First-principles data

With DFT-r2SCAN, we obtain for ordered Ga0.5Al0.5P0.5As0.5 [No. 160] an E_form of -0.6 eV per atom.
Calculations on Ca2TiBiO6 [Fm-3m] with DFT (LDA) yield an E_form of -2.6 eV per atom.